Computed values

r2SCAN+D3(BJ)+SOC gives a neutral gallium-on-magnesium antisite in trigonal Ga2Au4Mg2Sr3 (space group P-3m1) (33-atom host supercell, chemical potentials taken from the elemental phases) (remark: doubtful: it includes the strain energy of another functional's geometry) a ΔEf of 0.2 eV. r2SCAN gives a neutral silicon vacancy (site 2 of 2) in trigonal Ti2Si (space group P31m) (27-site supercell) an electronic DOS in a window of about ±0.4 eV centered on the Fermi energy of 0.752 states/eV per atom. r2SCAN gives oxygen-site phosphorus (4-fold site) in trigonal CrRbS2O8 (space group P-3) (1 out of 24) a max. atomic spin moment ms of 2.563 μ_B. MS-PBEl gives SnGe9Si2 (space group Cm) a calculated energy separation between the highest filled and lowest empty states of 0.063 eV. r2SCAN+SOC gives the (110) surface of tetragonal Ti5Te4 (space group I4/m) (7.1 Å slab) a work function of 3.9 eV. r2SCAN+D3(BJ) predicts that a 2D sheet of monoclinic Sn3V2S10 (space group C2/m) (number of layers: 1) has an average nearest-neighbor distance of 2.447 Å, a thickness between the outermost atoms of 2.997 Å, a cell length a of 3.515 Å and a lattice constant b of 30.62 Å. HSE06 predicts that a neutral antimony vacancy (site 2 of 4) in monoclinic Al5In2P3Sb4 (space group Cm) (42-site supercell) has a calculated energy separation between the highest filled and lowest empty states of 0.000 eV. LDA predicts that a 2D sheet of monoclinic Sn2TaS4Se2 (space group C2/m) (number of layers: 1) has an electronic DOS in a window of about ±0.2 eV centered on the Fermi energy of 0.209 states/eV per atom. PBEsol predicts that a neutral tin-on-tellurium antisite (site 4 of 4) in hexagonal SnZr3Te8 (space group P6_3mc) (24-atom host supercell, chemical potentials taken from the elemental phases) has a ΔEf of 0.8 eV. PET-OMAD-S (machine-learned potential) gives a neutral barium vacancy (4-fold site) in monoclinic InCuBa3 (space group C2/m) (30-atom host supercell, chemical potentials taken from the elemental phases) a ΔEf of 1.0 eV. DD-r2SCANH gives a neutral copper-on-phosphorus antisite (10-fold site) in monoclinic ordered Cs1.5Rb0.5CuP (space group Pm) (32-site supercell) a calculated largest energy gap near the Fermi level of 1.252 eV and a calculated energy separation between the highest filled and lowest empty states of 1.252 eV. r2SCAN predicts that SrAu2Ag2 (space group I4/mmm) has an electronic DOS in a window of about ±0.4 eV centered on the Fermi energy of 0.328 states/eV per atom. r2SCAN predicts that the (110) surface of Ti5Rh4Pd (space group P4/mmm) (8.2 Å film) has a surface formation energy of 1.9 J/m^2. HSE06 gives the (101) surface of tetragonal Ga4Ti2La (space group I4/mmm) (12.7 Å slab) (remark: doubtful: it includes the strain energy of another functional's geometry) a surface formation energy of 1.3 J/m^2. PET-OMat-S (machine-learned potential) predicts that tetragonal InCu2Lu2 (space group P4/mbm) has a formation energy of -0.4 eV/atom. HSE06 gives the (110) surface of tetragonal GaRuMg (space group I4mm) (9.0 Å slab) a calculated E_gap of 0.0 eV. r2SCAN gives tetragonal Ni2TiSi3 (space group I4/mmm) an electronic DOS in a window of about ±0.4 eV centered on the Fermi energy of 0.428 states/eV per atom. r2SCAN gives oxygen-site nitrogen in rhombohedral BiBa3NaO6 (space group R-3c) (1 out of 24) a total spin moment per cell of 1 μ_B and a max. atomic spin moment ms of 0.780 μ_B. HSE06 gives tellurium-site antimony (next to 5 Mn) in triclinic AlMn3Te6 (space group P1) (1 out of 18) a total spin moment per cell of 35.16 μ_B and a max. atomic spin moment ms of 4.257 μ_B. r2SCAN predicts that the (100) surface of ZrGaSe (space group P4/nmm) (7.3 Å film) has an average nearest-neighbor distance of 2.652 Å, a slab thickness between the outermost nuclei of 6.139 Å and a shortest interatomic distance d_min of 2.587 Å. rSCAN gives strontium-site bismuth in rhombohedral SrRaBr4 (space group R-3m) (1 out of 4) (remark: doubtful: it includes the strain energy of another functional's geometry) a substitution energy of 6.6 eV. r2SCAN+rVV10+SOC predicts that bismuth-site cadmium in cubic Bi3Y4 (space group I-43d) (1 out of 12) has an electronic DOS in a window of about ±0.4 eV centered on the Fermi energy of 0.901 states/eV per atom. r2SCAN predicts that monoclinic Pb3S2Se (space group P2_1/m) (remark: doubtful) has a hole effective mass (harmonic mean over directions) of 0.146 m₀. PBEsol gives WRu3Si2 (space group P4/mmm) a bulk modulus B of 301 GPa. r2SCAN predicts that Sc6As2PSb2Bi (space group C2/m) has an electronic DOS in a window of about ±0.4 eV centered on the Fermi energy of 0.195 states/eV per atom and an alloy formation enthalpy from the C2/m parent compounds Sc6As3Sb2Bi and Sc6P3Sb2Bi of 0.938 meV atom⁻¹. HSE06 predicts that tetragonal NiSr2H5 (space group I4mm) has an electronic DOS in a window of about ±0.2 eV centered on the Fermi energy of 0.176 states/eV per atom. r2SCAN predicts that the (110) surface of tetragonal Ni2WTi3 (space group P4/mmm) (8.7 Å slab) has an average nearest-neighbor distance of 2.486 Å, a slab thickness between the outermost nuclei of 6.609 Å and a shortest interatomic distance d_min of 2.413 Å. PBEsol predicts that the (001) surface of orthorhombic Al4FeY (space group Pmma) (20.0 Å slab) has a surface formation energy of 1.5 J/m^2. PBEsol predicts that tetragonal ordered Hf2Mo0.25W0.75Pb (space group I4/mmm) has an electronic DOS in a window of about ±0.4 eV centered on the Fermi energy of 0.512 states/eV per atom and an alloy formation enthalpy from the P4/mmm parent compounds Hf2MoPb and Hf2WPb of -0.109 meV atom⁻¹. r2SCAN predicts that a neutral vanadium-on-palladium antisite in monoclinic PdVTi3Si3 (space group Pm) (32-site supercell) has an electronic DOS in a window of about ±0.4 eV centered on the Fermi energy of 0.719 states/eV per atom. r2SCAN gives orthorhombic ordered Mo0.75W0.25SiGe (space group Immm) a formation energy of -0.2 eV/atom. r2SCAN+SOC gives a neutral yttrium vacancy (site 1 of 2) in monoclinic HfY2CaAs4 (space group P2/m) (32-site supercell) an electronic DOS in a window of about ±0.4 eV centered on the Fermi energy of 0.287 states/eV per atom.